| Formula | Space group | Functional | Result |
|---|---|---|---|
| ThTeO₅ | C2/c | r2SCAN | effective mass of holes normal to the (100) plane 1.8 m0; hole effective mass along b 3.2 m0; m_h* (∥ c) 4.8 m0 |
| Sn₄SF₆ | Cmc2₁ | r²SCAN+rVV10 | m_h* (∥ c) 1.2 m0; hole effective mass along b 1.2 m0; a-axis hole mass m_h,a 3.2 m0 |
| PmTl₃Sb₂S₆ | C2/m | r²SCAN+rVV10 | hole effective mass at 15° from the a axis 0.56 m0; valence-band hole effective mass at an angle of 15° to the reciprocal axis c* 1.4 m0; hole effective mass along b 2.0 m0 |
| AuYCaTe₃ | Cmcm | r²SCAN+rVV10 | a-axis hole mass m_h,a 0.27 m0; m_h* (∥ c) 0.57 m0; hole effective mass along b 1.9 m0 |
| cobalt phosphosulfide | Pbca | r2SCAN | hole effective mass along b 0.40 m0; m_h* (∥ c) 0.76 m0; a-axis hole mass m_h,a 1.1 m0 |
| NaCsTeCl₆ | P312 | r²SCAN+rVV10 | m_h* (ab plane) 32 m0; m_h* (∥ c) 10 m0 |
| WCa₂BaN₄ | Pbca | r2SCAN | m_h* (∥ c) 6.2 m0; hole effective mass along b 7.1 m0; a-axis hole mass m_h,a 7.5 m0 |
| tribarium diantimonide | I-42d | r²SCAN+rVV10 | m_h* (ab plane) 0.57 m0; m_h* (∥ c) 1.4 m0 |
| EuI3O9 | P21/c | r2SCAN | hole effective mass at 14° from the a axis 2.9 m0; hole effective mass along b 6.5 m0; valence-band hole effective mass at an angle of 14° to the reciprocal axis c* 8.4 m0 |
| yttrium diselenide | P2₁/c | r2SCAN | m_h* (∥ c) 0.077 m0; hole effective mass along b 0.19 m0; a-axis hole mass m_h,a 5.1 m0 |
| Pa₂MnZnO₈ | C2 | r2SCAN | valence-band hole effective mass at an angle of 12° to the reciprocal axis c* 3.1 m0; hole effective mass along b 5.8 m0; hole effective mass at 12° from the a axis 8.9 m0 |
| HgCd2S3 | Cmc21 | r²SCAN+rVV10 | hole effective mass along b 0.97 m0; a-axis hole mass m_h,a 0.98 m0; m_h* (∥ c) 1.4 m0 |
| calcium bismuth tantalate | C2/m | r2SCAN | hole effective mass along b 2.3 m0; hole effective mass at 3° from the a axis 2.3 m0; valence-band hole effective mass at an angle of 3° to the reciprocal axis c* 10 m0 |
| neodymium iodate | P2₁/c | r2SCAN | hole effective mass at 17° from [10−1] 3.4 m0; hole effective mass at 20° from [101] 7.1 m0; hole effective mass along b 7.4 m0 |
| TlGeICl₂ | Cm | r²SCAN+rVV10 | m* of holes at 3° from the c-axis 0.070 m0; effective hole mass along a direction tilted 3° from the normal to the b–c plane 0.27 m0; hole effective mass along b 0.29 m0 |
| thallium chlorate | R3m | r2SCAN | m_h* (ab plane) 6.6 m0; m_h* (∥ c) 2.4 m0 |
| Zr₂Y₂S₇ | Imm2 | r2SCAN | hole effective mass along b 0.31 m0; a-axis hole mass m_h,a 0.63 m0; m_h* (∥ c) 2.8 m0 |
| C₁₂H₂₆Br₂N₂O₂ | P-1 | r²SCAN+rVV10 | hole effective mass at 5° from [110] 1.9 m0; hole effective mass at 7° from [1−10] 11 m0; valence-band hole effective mass at an angle of 3° to the reciprocal axis c* 24 m0 |
| C₂₆H₃₆N₄O₆ | P-1 | r²SCAN+rVV10 | hole effective mass at 13° from the a axis 13 m0; valence-band hole effective mass at an angle of 6° to the reciprocal axis c* 19 m0 |
| UPbBa₂S₆ | C2/m | r²SCAN+rVV10 | effective hole mass along a direction tilted 7° from the normal to the b–c plane 0.70 m0; m* of holes at 7° from the c-axis 1.6 m0; hole effective mass along b 1.8 m0 |
| C₂₂H₂₄N₂O₆ | P-1 | r²SCAN+rVV10 | hole mass m_h at 16° off the b-axis 1.3 m0; effective hole mass along a direction tilted 16° from the normal to the b–c plane 2.0 m0 |
| strontium hafnate | P4/mbm | r2SCAN | m_h* (ab plane) 2.9 m0; m_h* (∥ c) 1.0 m0 |
| BaCdGa4O8 | Imm2 | r2SCAN | a-axis hole mass m_h,a 1.1 m0; hole effective mass along b 3.7 m0; m_h* (∥ c) 7.6 m0 |
| NdBr₂F | R3m | r²SCAN+rVV10 | m_h* (ab plane) 2.7 m0; m_h* (∥ c) 0.50 m0 |
| Cr₂ScKO₈ | P-3m1 | r2SCAN | m_h* (ab plane) 1.9 m0 |
| CrGaTe₃ | P2₁/m | r²SCAN+rVV10 | hole effective mass along b 0.19 m0; effective hole mass along a direction tilted 4° from the normal to the b–c plane 1.1 m0; m* of holes at 4° from the c-axis 4.0 m0 |
| Sm₃PrS₆ | P2₁/m | r²SCAN+rVV10 | hole effective mass at 2° from [10−1] 0.36 m0; hole effective mass along b 1.4 m0; hole effective mass at 4° from [101] 1.9 m0 |
| Ti₂Zn₂SrO₇ | Imm2 | r2SCAN | a-axis hole mass m_h,a 1.8 m0; hole effective mass along b 24 m0 |
| C₁₂H₈N₄S | C2/c | r²SCAN+rVV10 | hole effective mass at 4° from the a axis 3.5 m0; hole effective mass along b 5.5 m0; valence-band hole effective mass at an angle of 4° to the reciprocal axis c* 16 m0 |
| LiTlO | R-3m | r²SCAN+rVV10 | m_h* (ab plane) 1.4 m0; m_h* (∥ c) 0.88 m0 |
| Ba3Cr2S6 | R-3c | r2SCAN | m_h* (ab plane) 1.7 m0; m_h* (∥ c) 2.7 m0 |
| C₄H₆N₄O₇ | P-1 | r²SCAN+rVV10 | hole effective mass at 18° from [1−11] 35 m0 |